{"formula": "bare (10-10) surface of GaN", "case": "ordered monolayer of the carboxylic acid C7H5F9O2 (R-COOH → RCOO* + H*, R = 1H,1H,2H,2H-perfluorohexyl, H* on a surface anion), areal density 3.04 nm⁻², 1-molecule supercell", "xc": "r²SCAN+rVV10 on rev-vdW-DF2 geometries", "remark": "not checked against measurements", "reaction energy per molecule (from the uncoated surface and the gas, negative if favourable) [eV]": -4.35}
{"formula": "bare, unpassivated NiSi(010) (space group No. 62, Pnma setting, b shortest)", "case": "surface Ni atom (bonded to 4 Si, and to Cl of the adsorbate; 0.2 Å above the adsorbate-free surface's top heavy atom) beside intact adsorbed SiMe2Cl2, adsorbate coverage of 0.89 per nm²", "xc": "r²SCAN on r²SCAN+rVV10 geometries", "remark": "the thin slab distorts; the surface is metastable, as it has a lower form; at best metastable, as a reacted form is lower", "Bader charge of Ni (ground state) [e]": -0.38, "Bader charge of Ni (with the core hole, counting its charge) [e]": 0.01}